crystal	symmetry	theory	result
La12Sn5S28	P1	r2SCAN+rVV10 shifted to the HSE06 gap	RI at 589 nm (vibration direction 32° from a) 2.73; RI at 589 nm (vibration direction 58° from a) 2.73; n(589 nm) at 59° from c 2.76
K2Cu3PdF12	C2	r2SCAN shifted to the HSE06 gap	RI at 589 nm (vibration direction 14° from a) 1.69; RI at 589 nm (along b) 1.77; n(589 nm) at 45° from c 1.96
C12H20Ge2O2	P2_1/c	r2SCAN+rVV10 shifted to the HSE06 gap	n(589 nm) at 4° from c 1.60; RI at 589 nm (along b) 1.68; refractive index nearly perpendicular to (100) at a wavelength of 589 nm 1.88
KZnInF6	P-31c	r2SCAN shifted to the HSE06 gap	ordinary-ray index of refraction at a wavelength of 589 nm 1.42; n (E ∥ c, λ = 589 nm) 1.40
LuBr2Cl	C2/m	r2SCAN+rVV10 shifted to the HSE06 gap	n(589 nm) at 40° from c 1.85; RI at 589 nm (along b) 1.87; RI at 589 nm (vibration direction 20° from a) 1.90
Li2PdRhF8	Cmmm	r2SCAN shifted to the HSE06 gap	refractive index n_a at 589 nm 1.93; RI at 589 nm (along b) 1.76; n (E ∥ c, λ = 589 nm) 2.37
C20H18I4N4O2	P-1	r2SCAN+rVV10 shifted to the HSE06 gap	RI at 589 nm (vibration direction 14° from a) 0.23; 589 nm refractive index along an indicatrix axis inclined at 24° to b 1.66; n(589 nm) at 35° from c 2.13
RbHgIF2	P21/m	r2SCAN+rVV10 shifted to the HSE06 gap	RI at 589 nm (along b) 1.73; n(589 nm) at 31° from c 1.75; RI at 589 nm (vibration direction 24° from a) 2.03